At the DFT (r2SCAN) level, the neutral $\mathrm{Va_{N}}$ defect in Hf1 Mg1 N3 Sc1 in C2/m shows a vacancy-induced Δμ$_{tot}$ of 0.00 μB.
According to DFT (r2SCAN), the neutral $\mathrm{Va_{N}}$ defect in Mo5 N6 in P6$_{3}$/mcm has a vacancy-induced Δμ$_{tot}$ of 0.00 μB.
At the DFT (r2SCAN) level, a neutral O vacancy in Dy2ScAlO6 in P21/c (remark: 4f moments left out) shows a vacancy-induced Δμ$_{tot}$ of 0.00 μB.
At the DFT (r2SCAN) level, a neutral O vacancy in SrCaPb2O6 in Pmn21 shows a vacancy-induced Δμ$_{tot}$ of 0.00 μB.
At the r2SCAN+rVV10 level, the neutral $\mathrm{Va_{Te}}$ defect in As1 Ca1 La1 Te1 in R3m shows a vacancy-induced Δμ$_{tot}$ of 1.01 μB.
According to DFT (r2SCAN), the neutral $\mathrm{Va_{N}}$ defect in Al20 As1 N19 in Pm (remark: unsure) has a vacancy-induced Δμ$_{tot}$ of 0.00 μB.
According to DFT (r2SCAN), a neutral N vacancy in LiBaN in P42/mmc has a vacancy-induced Δμ$_{tot}$ of 0.00 μB.
At the DFT (r2SCAN) level, the neutral $\mathrm{Va_{Fe}}$ defect in Fe1 Rh2 Tc5 in Amm2 shows a vacancy-induced Δμ$_{tot}$ of 0.81 μB.
At the r2SCAN+rVV10 level, the neutral $\mathrm{Va_{Te}}$ defect in Sb4 Sr11 Te5 in Cc shows a vacancy-induced Δμ$_{tot}$ of 0.00 μB.
At the r2SCAN+rVV10 level, a neutral Bi vacancy in PbBi2S4 in R-3m shows a vacancy-induced Δμ$_{tot}$ of 1 μB.
According to DFT (r2SCAN), the neutral $\mathrm{Va_{N}}$ defect in Hf3 Mn1 N5 Sc1 in R3m has a vacancy-induced Δμ$_{tot}$ of 1.34 μB.
At the DFT (r2SCAN) level, the neutral $\mathrm{Va_{Te}}$ defect in Ca4 Si1 Te2 in Cc shows a vacancy-induced Δμ$_{tot}$ of 0.00 μB.
According to DFT (r2SCAN), the neutral $\mathrm{Va_{O}}$ defect in Hf2 O5 Sr1 in Amm2 has a vacancy-induced Δμ$_{tot}$ of 2 μB.
At the DFT (r2SCAN) level, a neutral O vacancy in ZnSc4Hf(AsO4)6 in Cm shows a vacancy-induced Δμ$_{tot}$ of 0.00 μB.
At the HSE06+D3 level, the neutral $\mathrm{Va_{S}}$ defect in Bi1 S3 Sc1 in Pnma shows a vacancy-induced Δμ$_{tot}$ of 0.00 μB.
According to r2SCAN+U, the neutral $\mathrm{Va_{O}}$ defect in Magnéli phase Ti$_{6}$O$_{11}$ has a vacancy-induced Δμ$_{tot}$ of 2 μB.
At the DFT (r2SCAN) level, a neutral O vacancy in Th2Ta2O9 in C2221 shows a vacancy-induced Δμ$_{tot}$ of 0.00 μB.
At the DFT (r2SCAN) level, the neutral $\mathrm{Va_{In}}$ defect in In1 N1 Nb2 in P6$_{3}$/mmc shows a vacancy-induced Δμ$_{tot}$ of 0.00 μB.
According to DFT (r2SCAN), the neutral $\mathrm{Va_{O}}$ defect in Ca10 F2 O24 P5 V1 in Pm has a vacancy-induced Δμ$_{tot}$ of 0.00 μB.
At the DFT (r2SCAN) level, a neutral N vacancy in Li6UHf2N6 in P-31m shows a vacancy-induced Δμ$_{tot}$ of 0.87 μB.
At the DFT (r2SCAN) level, the neutral $\mathrm{Va_{N}}$ defect in Li13 N12 Zn11 in Pmm2 shows a vacancy-induced Δμ$_{tot}$ of 0.00 μB.
According to DFT (r2SCAN), the neutral $\mathrm{Va_{Ni}}$ defect in Ni1 Pt2 V1 in I4/mmm has a vacancy-induced Δμ$_{tot}$ of 0.47 μB.
At the r2SCAN+rVV10 level, the neutral $\mathrm{Va_{Te}}$ defect in As1 Cu1 Ge1 Te1 in R3m shows a vacancy-induced Δμ$_{tot}$ of 0.00 μB.
At the DFT (r2SCAN) level, the neutral $\mathrm{Va_{Pt}}$ defect in Al1 Pt5 Y1 in P4/mmm shows a vacancy-induced Δμ$_{tot}$ of 0.00 μB.
At the DFT (r2SCAN) level, the neutral $\mathrm{Va_{Hf}}$ defect in Ge7 Hf6 Pt7 Sc1 in Imm2 shows a vacancy-induced Δμ$_{tot}$ of 0.00 μB.
According to r2SCANh, a neutral Bi vacancy in Bi2S3 in R-3m has a vacancy-induced Δμ$_{tot}$ of 1 μB.
According to r2SCAN+U, a neutral O vacancy in MoSi2O7 in Cc has a vacancy-induced Δμ$_{tot}$ of 0.00 μB.
According to r2SCAN+D4, the neutral $\mathrm{Va_{S}}$ defect in Mo1 S6 W2 in Cmcm has a vacancy-induced Δμ$_{tot}$ of 0.00 μB.
According to DFT (r2SCAN), the neutral $\mathrm{Va_{N}}$ defect in Hf2 N3 Nb1 in Cmcm has a vacancy-induced Δμ$_{tot}$ of 0.00 μB.
At the DFT (r2SCAN) level, the neutral $\mathrm{Va_{Fe}}$ defect in Be1 Fe2 Ir4 Mg1 in I4$_{1}$/amd shows a vacancy-induced Δμ$_{tot}$ of -5.51 μB.
At the r2SCAN+rVV10 level, the neutral $\mathrm{Va_{Te}}$ defect in K1 Te3 Y1 Zn1 in Cmcm shows a vacancy-induced Δμ$_{tot}$ of 0.00 μB.
At the DFT (r2SCAN) level, a neutral Sm vacancy in Sm3IrIn5 in P-62m (remark: 4f moments left out) shows a vacancy-induced Δμ$_{tot}$ of 0.00 μB.